Q: What does LDA give for Pd3Pt3GeSi2 (No. 174)?
A: The density of states within about 0.2 eV of the Fermi level is 0.198 states/eV per atom.

Task: estimate the HSE06 result for WMo (C2/m) (on the lattice of TaMo).
Answer: calculated band gap 0.00 eV

Task: estimate the MACE-MPA-0 (machine-learned potential) result for TaNbSi3As (No. 8) (on the lattice of TaNbAsP3) (remark: without LO-TO splitting).
Answer: highest zone-center phonon frequency 363 cm⁻¹

Task: estimate the r2SCAN+D3(BJ) result for Sc2YGaN4 (No. 160) (on the lattice of Sc2InGaN4).
Answer: static dielectric constant 39.7

Task: estimate the r2SCAN+SOC result for LaPd2Pt2Ag (No. 44).
Answer: volume 18.4 Å³ per atom

Q: What does r2SCAN+SOC give for Pt6GaSb (Fm-3m)?
A: The density of states within about 0.2 eV of the Fermi level is 0.415 states/eV per atom.

Task: estimate the r2SCAN result for WSn2 (No. 140).
Answer: resistivity from phonons at 300 K (in the basal plane) 19.18 μΩ cm, resistivity from phonons at 300 K (along c) 25.71 μΩ cm, electron-phonon coupling constant λ 0.179 and electrons' mean free path at 300 K 12.14 nm

Measurements on Y2O3 (C2/m) find a refractive index of 1.97 (B-type, at 589 nm, only one index listed). Measurements on Y2O3 (Ia-3) find an electronic permittivity of 3.64.
Task: estimate the EV93 result for B-type Y2O3.
Answer: mean electronic relative permittivity 4.214 and long-wavelength refractive index (mean over directions) 2.053

Task: estimate the HSE06 result for ordered GeS0.25Se0.75 (No. 166).
Answer: formation energy -0.14 eV per atom

Measurements on unstrained BeO (P63mc) find a band gap of 10.5 eV.
Q: What does r2SCAN give for zinc-blende BeO (+2% biaxial strain in the (110) plane)?
A: The calculated smallest direct gap is 8.010 eV.

Task: estimate the PBEsol result for InVO4 (Cmcm).
Answer: elastic Debye temperature 414.9 K

Q: What does PBEsol give for NbW (No. 65) (at 5 GPa)?
A: The electron-phonon coupling constant λ is 0.264 and the electrons' mean free path at 300 K is 17.28 nm.

Task: estimate the r2SCAN result for InGa3AlN5 (R3m).
Answer: hole mass (harmonic mean over directions) 0.570 m_e

Task: estimate the HSE06 result for BaAuAgSnGe (No. 5).
Answer: density of states within about 0.2 eV of the Fermi level 0.302 states/eV per atom

Q: What does MACE-MPA-0 (machine-learned potential) give for Zr2Hf2CoIrSi4 (No. 21)?
A: The bulk modulus is 165 GPa.

Task: estimate the r2SCAN result for Heusler TaNi2Al (+0.5% biaxial strain in the (001) plane).
Answer: volume 13.1 Å³ per atom

Task: estimate the optB86b-vdW result for BaSrCu2S2F2 (No. 99).
Answer: hole mass (harmonic mean over directions) 0.941 m_e

Task: estimate the PBEsol result for InSiCN (No. 156).
Answer: elastic constant C13 80.65 GPa, elastic constant C33 424.0 GPa, elastic constant C44 72.84 GPa, Poisson's ratio (Hill average) 0.259, Vickers hardness (empirical estimate) 14.98 GPa and longitudinal speed of sound in a polycrystal 7.376 km/s

Task: estimate the RPA@r2SCAN result for LiBC (No. 187) (remark: doubtful: it includes the strain energy of another functional's geometry).
Answer: formation energy -0.44 eV per atom

Q: What does LDA give for Ir4Mg3In5 (P-43m)?
A: The formation energy is -0.21 eV per atom.

Task: estimate the r2SCAN+SOC result for ordered Ta1.5Nb2.5Pt (No. 38).
Answer: density of states within about 0.2 eV of the Fermi level 1.041 states/eV per atom

Q: What does PET-MAD-S 1.6 (machine-learned potential) give for Ba2Bi (No. 139)?
A: The volume is 44.6 Å³ per atom.

Task: estimate the HSE06 result for ZrPt6Al (No. 123) (remark: doubtful: it includes the strain energy of another functional's geometry).
Answer: formation energy -1.05 eV per atom

Task: estimate the LDA result for CdSnZn2Te4 (C2/m).
Answer: volume 25.1 Å³ per atom